Computed values

Task: estimate the r²SCAN+rVV10 result for the 121Sb Mössbauer resonance in Br2Cs5SbSe4 [Amm2].
Answer: isomer shift against InSb (Sb) 1.85 mm/s, quadrupole coupling (Sb) -1.00 mm/s, field gradient Vzz (Sb) 2.29 ×10²¹ V/m² and field gradient's asymmetry (Sb) 0.32

Task: estimate the r²SCAN+rVV10 result for the 121Sb Mössbauer resonance in AsSbTe3 [Pnma].
Answer: isomer shift against InSb (Sb) -4.94 mm/s, quadrupole coupling (Sb) 6.89 mm/s, field gradient Vzz (Sb) -15.7 ×10²¹ V/m² and field gradient's asymmetry (Sb) 0.31